Within r2SCAN, the point defect O$_{i}$ (q = 0) in monoclinic NbTi$_{3}$O$_{8}$ (niobium titanium oxide) in C2/m (calculated in a cell of 36 atoms) is found to have a maximum host-atom displacement of 1.060 Å.
Within r2SCAN, the point defect C$_{i}$ (q = 0) in tetragonal BaPd$_{2}$P (barium palladium phosphide) in I4$_{1}$/amd (calculated in a cell of 32 atoms) is found to have a maximum host-atom displacement of 0.990 Å.
Within r2SCAN, the point defect Y$_{i}$ (q = 0) in trigonal intermetallic Mg$_{3}$Y$_{3}$PdGa$_{2}$ in P31m (calculated in a cell of 27 atoms) (remark: doubtful: a label or description may not fit the structure that was computed) is found to have a maximum host-atom displacement of 3.192 Å.
Within r2SCAN, the point defect He$_{i}$ (q = 0) in monoclinic Ba$_{3}$Au$_{2}$Ge$_{4}$ (barium gold germanide) in C2/m (calculated in a cell of 27 atoms) is found to have a maximum host-atom displacement of 0.258 Å.
Within r2SCAN, the point defect As$_{i}$ (q = 0) in monoclinic Ga$_{3}$BN$_{2}$As$_{2}$ in Cm (calculated in a cell of 32 atoms) is found to have a maximum host-atom displacement of 0.968 Å.
Within r2SCAN, the point defect H$_{i}$ (q = 0) in tetragonal IrNi$_{2}$Ge (iridium nickel germanide) in P4/mmm (calculated in a cell of 32 atoms) is found to have a maximum host-atom displacement of 0.036 Å.
Within PBEsol, a neutral Ge interstitial in Ge5Si2C9 in Pm (32-atom cell) is found to have a maximum host-atom displacement of 2.940 Å.
Within r2SCAN, a neutral Ca interstitial in Ca2Pt4GaSn3 in P-4m2 (30-atom cell) is found to have a maximum host-atom displacement of 2.442 Å.